Calculated properties

r²SCAN ΔSCF on r²SCAN+rVV10 geometries run on bare (010) surface of NiSi (space group Pnma, b < a and b < c), I atom (bonded to Si of the surface) of reacted SiH2I2 (split into SiH2 (on Ni and Si), I (on Ni) and I (on Si)), areal coverage of 0.89 per square nanometer (remark: its lab check passed, but had no case like this; the thin slab distorts; the surface is metastable, as it has a lower form; other products may be lower) finished: I 3d5/2 core-level binding energy relative to EF (calibrated against one experimental peak) = 619.23 eV
r²SCAN run on hexagonal Zr (P63/mmc), W solute atom at an Zr lattice site near the I2 SF on (0001) finished: dNN(W), site closest to fault plane = 3.078 Å, distance between W and its closest neighboring atom, far from the fault = 3.023 Å, relaxation volume Ω_rel in the bulk-like region distant from the fault = -10.0 Å³
RPBE//rev-vdW-DF2 run on the reaction AlFI2* → AlFI* + I* on Al/Ir-terminated IrAl(110) finished: Ea from the adsorbed reactant = 0.06 eV, transition-state energy relative to the gas-phase reactant = -1.95 eV
HISS run on an O vacancy near the interface of nitrided SiO2 on the polar faces of 4H-SiC, 1.5 Å into the amorphous SiO2 from interface 2, the C face, (000-1), of 4H-SiC against nitrided SiO2, at a site bonded to 2 Si (remark: one site in one model; shallow levels aren't counted) finished: lowest-formation-energy charge state with the Fermi level at the valence band edge of 4H-SiC = 2 e, q at EF = E_CBM (4H-SiC) = 0.00 e